[r2SCAN-D4//ωB97X-D3(BJ)] dissociative electron capture by gaseous IrO2H to give IrO2⁻ and atomic hydrogen (remark: not checked against measurements): thermochemical reaction threshold ΔE(0 K) = 0.18 eV
[CCSD(T)//ωB97X-D3(BJ)] dipolar dissociation (DD) channel e⁻ + TiOI → I⁻ + [TiO]⁺ + e⁻ (gas phase) (remark: not checked against measurements; some of this molecule's thresholds have a large triples correction): thermochemical reaction threshold ΔE(0 K) = 7.18 eV
[r2SCAN-D4//ωB97X-D3(BJ)] gas-phase electron-impact dissociative ionization SnCl2(OH2) + e⁻ → Cl⁺ + SnCl(OH2) + 2e⁻ (remark: not checked against measurements): thermochemical reaction threshold ΔE(0 K) = 17.23 eV
[B2GP-PLYP-D3(BJ)//ωB97X-D3(BJ)] gas-phase dissociative ionization e⁻ + ZnCpEt → ZnCp + C2H5⁺ + 2 e⁻ (remark: not checked against measurements): thermochemical reaction threshold ΔE(0 K) = 10.83 eV
[PBE0-D3(BJ)//ωB97X-D3(BJ)] the gas-phase dissociative ionization e⁻ + MoO2(NEtMe) → MoO2 + NEtMe⁺ (rearranged) + 2 e⁻ (remark: not checked against measurements): thermochemical reaction threshold ΔE(0 K) = 9.08 eV
[B2GP-PLYP-D3(BJ)//ωB97X-D3(BJ)] gas-phase dissociative electron attachment e⁻ + HfEtCl → HfEt⁻ + Cl (remark: not checked against measurements; the spin-orbit correction may lower a closed shell slightly too much): thermochemical reaction threshold ΔE(0 K) = 5.30 eV
[B2GP-PLYP-D3(BJ)//ωB97X-D3(BJ)] gas-phase dissociative electron attachment e⁻ + Zr(vinyl)Cl3 → ZrCl3⁻ + C2H3 (remark: not checked against measurements; a ground state's spin is unsure; spin-contaminated): thermochemical reaction threshold ΔE(0 K) = 2.16 eV
[PBE0-D3(BJ)//ωB97X-D3(BJ)] the gas-phase dissociative ionization e⁻ + GaCl(NMe2)2 → Ga(NMe2)2⁺ + Cl + 2 e⁻ (remark: not checked against measurements): thermochemical reaction threshold ΔE(0 K) = 10.72 eV
[CCSD(T)//ωB97X-D3(BJ)] the gas-phase dissociative ionization e⁻ + GeF4 → GeF3 + F⁺ + 2 e⁻ (remark: not checked against measurements): thermochemical reaction threshold ΔE(0 K) = 22.76 eV
[r2SCAN-D4//ωB97X-D3(BJ)] the gas-phase dissociative electron attachment e⁻ + Ga(acac)3 → Ga(acac)2⁻ (rearranged) + acac, acac: acetylacetonato (remark: not checked against measurements): thermochemical reaction threshold ΔE(0 K) = 2.45 eV
[r2SCAN-D4//ωB97X-D3(BJ)] gas-phase dissociative electron attachment e⁻ + GaMeI → GaI⁻ + CH3 (remark: not checked against measurements): thermochemical reaction threshold ΔE(0 K) = 0.34 eV
[r2SCAN-D4//ωB97X-D3(BJ)] gas-phase ion-pair formation e⁻ + ZrMeCl → ZrCl⁺ + CH3⁻ + e⁻ (remark: not checked against measurements; a ground state's spin is unsure): thermochemical reaction threshold ΔE(0 K) = 9.69 eV
[r2SCAN-D4//ωB97X-D3(BJ)] gas-phase dissociative electron attachment e⁻ + ZnMe(CH2tBu) → Zn(CH2tBu) + CH3⁻ (remark: not checked against measurements): thermochemical reaction threshold ΔE(0 K) = 3.01 eV
[ωB97M-V//ωB97X-D3(BJ)] polar dissociation of an isolated TaO(OH)3 molecule to TaO(OH)2⁺ and OH⁻ by electron impact (remark: not checked against measurements): thermochemical reaction threshold ΔE(0 K) = 11.57 eV
[r2SCAN-D4//ωB97X-D3(BJ)] electron-induced heterolytic dissociation Si2HCl5 → SiCl3⁻ + SiHCl2⁺ in the gas phase, parent molecule: pentachlorodisilane (remark: not checked against measurements): thermochemical reaction threshold ΔE(0 K) = 8.22 eV
[r2SCAN-D4//ωB97X-D3(BJ)] the gas-phase dissociative ionization e⁻ + InMeI2 → InMeI + I⁺ + 2 e⁻ (remark: not checked against measurements): thermochemical reaction threshold ΔE(0 K) = 13.15 eV
[ωB97M-V//ωB97X-D3(BJ)] the gas-phase ion-pair formation e⁻ + HONO → NO2⁺ + H⁻ + e⁻, parent molecule: nitrous acid (remark: not checked against measurements): thermochemical reaction threshold ΔE(0 K) = 12.24 eV
[B2GP-PLYP-D3(BJ)//ωB97X-D3(BJ)] gas-phase reaction e + Ru(CO)4(OH2) → H2O⁺ + Ru(CO)4 + 2e (remark: not checked against measurements): thermochemical reaction threshold ΔE(0 K) = 12.74 eV
[ωB97M-V//ωB97X-D3(BJ)] gas-phase dissociative electron attachment e⁻ + AlH3(NCMe) → AlH2(NCMe)⁻ + H, NCMe: acetonitrile (remark: not checked against measurements): thermochemical reaction threshold ΔE(0 K) = 2.70 eV
[r2SCAN-D4//ωB97X-D3(BJ)] gas-phase dissociative ionization e⁻ + Ta(NtBu)(OH)2 → Ta(OH)2⁺ + NtBu + 2 e⁻ (remark: not checked against measurements; a ground state's spin is unsure): thermochemical reaction threshold ΔE(0 K) = 12.60 eV
[B2GP-PLYP-D3(BJ)//ωB97X-D3(BJ)] gas-phase dissociative electron attachment e⁻ + Hf(tBu)Cl3 → HfCl3 + tBu⁻ (remark: not checked against measurements): thermochemical reaction threshold ΔE(0 K) = 3.21 eV
[CCSD(T)//ωB97X-D3(BJ)] dissociative electron capture by gaseous SO3 to give SO2⁻ and atomic oxygen (remark: not checked against measurements): thermochemical reaction threshold ΔE(0 K) = 2.32 eV
[PBE0-D3(BJ)//ωB97X-D3(BJ)] gas-phase dissociative electron attachment e⁻ + Ru(chd)(CO)3 → Ru(chd)(CO)2⁻ + CO, chd: 1,3-cyclohexadiene (remark: not checked against measurements): thermochemical reaction threshold ΔE(0 K) = 0.59 eV
[ωB97M-V//ωB97X-D3(BJ)] gas-phase dissociative ionization e⁻ + MnCp(NH2) → Mn(NH2)⁺ + Cp + 2 e⁻ (remark: not checked against measurements): thermochemical reaction threshold ΔE(0 K) = 10.44 eV
[CCSD(T)//ωB97X-D3(BJ)] gas-phase ion-pair formation e⁻ + AlMe(NMe3) → Al(NMe3)⁺ + CH3⁻ + e⁻ (remark: not checked against measurements): thermochemical reaction threshold ΔE(0 K) = 7.55 eV
[CCSD(T)//ωB97X-D3(BJ)] gas-phase electron-impact dissociative ionization S(O)H2 + e⁻ → H⁺ + S(O)H + 2e⁻ (remark: not checked against measurements): thermochemical reaction threshold ΔE(0 K) = 16.01 eV
[B2GP-PLYP-D3(BJ)//ωB97X-D3(BJ)] gas-phase dissociative ionization e⁻ + InMe2(NH2) → InMe2⁺ + NH2 + 2 e⁻ (remark: not checked against measurements): thermochemical reaction threshold ΔE(0 K) = 9.03 eV
[B2GP-PLYP-D3(BJ)//ωB97X-D3(BJ)] gas-phase dissociative electron attachment e⁻ + In(CH2Ph)Cl2 → InCl2 + CH2Ph⁻ (remark: not checked against measurements): thermochemical reaction threshold ΔE(0 K) = 1.34 eV
[r2SCAN-D4//ωB97X-D3(BJ)] gas-phase dissociative ionization e⁻ + PdCp(allyl) → PdCp⁺ + allyl + 2 e⁻ (remark: not checked against measurements): thermochemical reaction threshold ΔE(0 K) = 9.81 eV
[ωB97M-V//ωB97X-D3(BJ)] gas-phase dissociative ionization e⁻ + Sn(allyl)Me3 → Sn(allyl)Me2⁺ + CH3 + 2 e⁻ (remark: not checked against measurements): thermochemical reaction threshold ΔE(0 K) = 9.04 eV
[PBE0-D3(BJ)//ωB97X-D3(BJ)] gas-phase dissociative electron attachment e⁻ + SiCl3(NEt2) → SiCl3⁻ + NEt2 (remark: not checked against measurements): thermochemical reaction threshold ΔE(0 K) = 1.14 eV
[PBE0-D3(BJ)//ωB97X-D3(BJ)] dipolar dissociation (DD) channel e⁻ + GeH2(AsH3) → H⁻ + [GeH(AsH3)]⁺ + e⁻ (gas phase) (remark: not checked against measurements): thermochemical reaction threshold ΔE(0 K) = 9.03 eV